DFT results

According to BLYP, β-FeB [#62] (+0.8% biaxial strain parallel to (001)) has a net moment of 0.6 μB/atom. Experiment gives unstrained FeB (Pnma) a saturation moment per atom of 0.56 μB (extrapolated to 0 K).
According to DFT (LDA), fcc Co has a net moment of 1.6 μB/atom. Measurements on Co (Fm-3m) find a saturation moment per atom of 1.7 μB (fcc, bulk phase value).
According to PBE+D3(BJ), ordered FeSe0.25Te0.75 [#99] (-4.5% axial strain along [100] at fixed cross-section) has a net moment of 1.0 μB/atom.
At the DFT-PBE level, MnFe2Ni3P2 [#5] shows a net moment of 0.8 μB/atom.
According to RPBE, Mn3ZnC [Pm-3m] (spins ferromagnetic) has a net moment of 1.4 μB/atom. In the lab, Mn3ZnC (perovskite, Pm-3m) shows a saturation moment per atom of 0.948 μB (ferromagnetic, per Mn atom).
According to DFT-PBE, Pb2TiMoO6 [Fm-3m] (remark: doubtful) has a net moment of 0.1 μB/atom.
According to RPBE, BaFe2PbO6 [P4/mmm] has a net moment of 0.7 μB/atom.
At the DFT-PBEsol level, Sr3CuFe2O6 [#123] (+0.8% biaxial strain parallel to (001)) shows a net moment of 0.5 μB/atom.
At the HSE03 level, MnP2O7 [#176] (FM spin arrangement) shows a net moment of 0.3 μB/atom.
According to DFT-r2SCAN, perovskite KNiF3 [#221] has a net moment of 0.0 μB/atom.
According to PBE+U, Eu2Sr3Sn2As6 [#55] has a net moment of 1.1 μB/atom.
At the DFT-r2SCAN level, Li3Fe3SbO8 [#12] shows a net moment of 0.3 μB/atom.